DFT results

When BH3* on (CH3)3CN-precovered Mo(110), 2.9 (CH3)3CN nm⁻² (1.75 nm² surface supercell) is calculated with rev-vdW-DF2 (remark: this method missed its lab check on clean surfaces; the clean surface's cell may differ in width), the change in adsorption energy relative to the clean surface (positive = weaker binding) is 0.08 eV.
When substitutional C on the Si site (C_Si) in beta-Si3N4 in No. 176 (most stable configuration of each charge state) is calculated with DFT (r2SCAN) (remark: not checked against measurements), the trace of the relaxation volume tensor for q = -2, E_F at the VBM is -1.4 Å³, the charge-state -2 relaxation volume, Fermi level pinned to the conduction band edge is -6.1 Å³, the change in formation energy per unit tensile biaxial strain in the (001) plane for charge state -2 with the Fermi level at the valence band maximum is 96 meV/%, the strain derivative of the defect formation energy for uniaxial stress along [100] (tensile strain positive), charge state -2, E_F at the VBM, minimum over defect orientations is 2 meV/% and the strain coefficient of the formation energy (tension positive) for uniaxial loading along [100] with free lateral relaxation, most positive over orientations, charge -2, Fermi level at E_V is 70 meV/%.
We ran RPBE//r2SCAN+rVV10 on the reaction SiH2Cl2(g) → SiH2Cl* + Cl* (dissociative adsorption) at neighbouring atoms of two dimers in one row (bare Si and bare Si) on otherwise H-covered Si(001)-2×1 (2.36 nm² cell) (remark: not checked against measurements) and found that its E_ads before reaction (negative = bound) is 0.25 eV and its E_rxn (product vs. separated reactants) is -1.81 eV.
We ran r2SCAN ΔSCF on a Hf atom (bonded to 5 O at 2.02 to 2.19 Å, 1 F at 2.14 Å and 1 N at 2.19 Å; bonded to the added F; 2.2 Å into the amorphous HfO2 from the electrode's outer plane) at interstitial F (1.8 Å into the amorphous HfO2 from the electrode's outer plane) in a stack of a-HfO2/a-SiO2 between TiN(001) electrodes with 1.7 extra O atoms per nm² (remark: atoms' shifts narrowly missed their lab check; one small model of the interface; includes a wider rearrangement of the stack; a final state screened by an electron from the metal, up to 1 eV under the poorly screened one; the oxide's binding energies are probably too high) and found that its Hf 4f BE shift vs. HfF4(g) (solid from E_F, gas from E_vac) is -8.66 eV.
When gaseous Al(SiH3) (name: (silyl)aluminium) is calculated with B2GP-PLYP-D3(BJ)//ωB97X-D3(BJ) (remark: not checked against measurements), the vertical ionization energy is 7.50 eV, the AIE is 7.26 eV, the vertical electron affinity (VEA) is 0.54 eV, the adiabatic EA is 0.63 eV and the anion vertical detachment energy is 0.67 eV.
When the N-Si pair (N_O–Si_In) in bixbyite In2O3 in No. 206 (charge +3, C1 symmetry, atom: the defect's Si, with 4 O and 1 N as neighbours) is calculated with DFT (r2SCAN), the maximum eigenvalue of the atom's 3×3 on-site Hessian block (all other atoms frozen) is 35.3 eV/Å², the middle eigenvalue of the on-site force-constant matrix with all other atoms held fixed is 34.9 eV/Å² and the on-site force constant along the softest direction (all other atoms fixed) is 15.8 eV/Å².
We ran rev-vdW-DF2 on an ordered monolayer of the phosphonic acid C10H6F17O3P (R-PO(OH)2 → RPO3H* + ½ H2, R = 1H,1H,2H,2H-perfluorodecyl) on bare Cu(111) surface (Γ = 3.64 molecules nm⁻², 2/cell) (remark: not checked against measurements) and found that its monolayer formation energy per molecule from the uncoated substrate and the vapor (negative values favorable) is -1.96 eV, its SAM formation energy per area vs the unfunctionalized surface and gas-phase precursor (favorable when negative) is -7.1 eV/nm² and its φ (uncoated substrate) is 5.05 eV.
We ran r2SCAN+rVV10//rev-vdW-DF2 on the cleavage of adsorbed SiCl4 into adsorbed SiCl3 and one Cl adatom on the Si-terminated (021) face of TiSi2 in the C49 structure (lattice constants ordered a < c < b) (remark: the same calculation in rev-vdW-DF2 missed its lab check; DFT didn't follow the whole path) and found that its forward barrier E_a,fwd, referenced to the adsorbed reactant is 0.63 eV and its E_a,app (from the gas-phase reactant) is 0.27 eV.
When an O atom (bonded to 4 Zn; 3.32 Å from the defect) at interstitial H (charge -1; as a hydroxyl; nearest metals Zn at 2.5 Å, Zn at 2.5 Å, Zn at 2.5 Å, Zn at 2.6 Å and Zn at 3.1 Å) in amorphous InGaZnO_x (In/Ga/Zn molar ratio 1/1/4) is calculated with DFT (r2SCAN) (remark: such values missed their lab check; a learned potential made the glass; metals trap two of the electrons, and in HSE06 such forms are almost never as stable as charge +1; the sign means little, as η is near 1), the electric quadrupole coupling constant C_Q of the O-17 nucleus is -1.55 MHz and the η (EFG) is 0.93.
We ran PBEsol + Boltzmann transport with a constant mean free path on Au3Cd5 in No. 140 (r2SCAN-optimized geometry) (remark: not checked against measurements) and found that its orbital contribution to the transverse MR ratio (3-axis avg., B·λ = 100 T·nm) is 4.3 %, its orbital contribution to the transverse MR ratio (3-axis avg., B·λ = 1000 T·nm) is 70 %, its three-axis-averaged longitudinal orbital magnetoresistance at Bλ = 100 T·nm is 2.9 % and its three-axis-averaged longitudinal orbital magnetoresistance at Bλ = 1000 T·nm is 40 %.
We ran PBEsol on HSE06 geometries on substitutional C on the N site (C_N) in BN in No. 216 (charge 0, spin 1/2, about C3v symmetry, nucleus: B with 4 N at 1.56 to 1.58 Å, 4.03 Å from the atom with the most spin, mean of 3 alike) and found that its ¹¹B Fermi contact term A_iso is 2.54 MHz, its A_dip(¹¹B) (A∥ = A_iso + 2A_dip) is 1.64 MHz, its ¹¹B quadrupolar coupling constant C_Q is 0.22 MHz and its Voronoi spin population of the atom is 0.011 electrons.
We ran PBE0-D3(BJ)//ωB97X-D3(BJ) on the process TaFCl3(g) + e⁻ → TaCl3(g) + F⁺(g) + 2e⁻ (remark: not checked against measurements; a ground state's spin is unsure) and found that its thermodynamic threshold (T = 0 K) is 23.25 eV.
When an inhibitor layer of (dimethylamino)dimethyl(octyl)silane (bound by SiMe2(nOct)(NMe2) + H* → SiC10H23* + C2H7N) on methyl-terminated amorphous SiO2 with residual OH (2.8 Si-CH3 and 1.4 OH per nm²), a model of SiOCH (1.45 nm² surface unit cell) is calculated with optB88-vdW//r2SCAN+rVV10 (remark: r2SCAN+rVV10 missed its lab check on layers' densities and losses; one more molecule would fit; one patch of a glass that a learned potential made; the slab may have a lower form), the saturation coverage θ_sat (filled until no sites remain or further molecules gain over 0.6 eV less than the first) is 0.7 molecules per nm².
When splitting of an adsorbed CN species into atomic C and atomic N, both adsorbed on Ir(111) is calculated with rev-vdW-DF2 (remark: this method missed its lab check), the forward barrier E_a,fwd, referenced to the adsorbed reactant is 1.51 eV.
When interstitial O in a stack of orthorhombic Hf0.5Zr0.5O2 between TiN(111) electrodes (interface #2, 1.2 Å from the electrode's outermost atomic layer, 6.3×10¹³/cm²) is calculated with DFT (r2SCAN) (remark: one site in one model; not checked against measurements), the formation energy at the Fermi energy of the electrode, using the O2 molecule as the chemical potential reference is -5.83 eV.
We ran optB88-vdW on rev-vdW-DF2 geometries on an ordered monolayer of the carboxylic acid C5H10O2 (R-COOH → RCOO* + H*, R = butyl, H* on a surface anion) on clean monoclinic HfO2(-111) (Γ = 2.29 molecules nm⁻², 1/cell) (remark: this kind of calculation missed its lab check; such changes were mostly too negative) and found that its Φ_coated − Φ_uncoated (step in E_vac at zero band bending) is -1.53 eV.
We ran RPBE on rescaled r2SCAN geometries on RuAl in No. 221 and found that its bulk density of states at the Fermi energy is 0.855 states/(eV atom).
When an isolated neutral Sc–Cu atom pair (lowest electronic state found, relative to the separated-atom limit) is calculated with scalar-relativistic ωB97M-V (remark: not checked against measurements), the V(r = 0.2 Å) is 11229.6 eV, the V(r = 0.25 Å) is 6841.2 eV, the V(r = 0.3 Å) is 4393.1 eV, the V(r = 0.35 Å) is 2974.0 eV, the V(r = 0.4 Å) is 2108.8 eV and the V(r = 0.45 Å) is 1539.9 eV.
We ran CCSD(T)//ωB97X-D3(BJ) on the reaction CF2Br2(g) → CF2Br(g) + Br(g) (remark: not checked against measurements) and found that its bond dissociation energy (BDE) at 0 K is 2.72 eV.
When In-doped wurtzite AlN with In on 33.3% of cation sites ((0001) film, equibiaxial strain +3%, one SQS realization (Al32In16N48), single polarization domain) is calculated with DFT (LDA) (remark: the same calculation in r2SCAN+rVV10 missed its lab check), the piezoelectric strain coefficient d33,f of a clamped thin film, normal to the film plane is 7.38 pm/V.
When Mg-doped wurtzite BeO with Mg on 16.7% of cation sites (cell and ions relaxed to zero stress, single Be40Mg8O48 SQS cell) is calculated with DFT (r2SCAN) (remark: the same calculation in HSE06 missed its lab check), the calculated electronic band gap (counting any defect levels) is 7.11 eV.
We ran transition-state theory on ωB97M-V//r2SCAN+rVV10 on MoO2Cl2 adsorbed on hydroxylated wz-ZnO(0001) slab with a bridging OH surface density of 5.6 nm⁻² (1.08 nm² surface unit cell) (remark: not checked against measurements; includes a rearrangement of the surface; the polar slab has an unscreened field) and found that its Arrhenius activation energy E_a,des for desorption of the intact molecule, T = 250 °C is 3.43 eV, its log10 of the molecular desorption rate constant in s⁻¹ at 150 °C is -22.6, its log10 of the molecular desorption rate constant in s⁻¹ at 250 °C is -14.8, its log10 of the molecular desorption rate constant in s⁻¹ at 350 °C is -9.5 and its log10 of the molecular desorption rate constant in s⁻¹ at 450 °C is -5.7.
When the aqueous cleavage of the Si-N bond of SiH-NH at a corner of the cage Si4(NH)6, whose other corners bear H (a cluster model of silicon nitride) by HF (3 further explicit waters, etchant at 1 mol/L, associative path) is calculated with ωB97M-V/SMD//B3LYP-D4 (remark: this method missed its lab check; ωB97M-V's Si-N barriers are far below those from measured etch rates), the gas-phase electronic contribution to the activation free energy at 25 °C is -32.7 kJ/mol, the continuum solvation term of the activation Gibbs energy ΔG‡ at 25 °C is -13.4 kJ/mol, the ΔZPVE term in ΔG‡ (25 °C) is 14.3 kJ/mol, the ΔH‡_thermal (25 °C, excl. ZPE) is 1.4 kJ/mol and the ΔG‡ − ΔH‡ at 25 °C (entropic term, −TΔS‡) is 48.8 kJ/mol.
We ran vdW-DF2 on NH3 adsorbed on bare Pd(111) (coverage 0.95 per nm², intact) (remark: the same calculation in r2SCAN+rVV10 missed its lab check) and found that its E_ads (negative for stable adsorption) is -0.75 eV.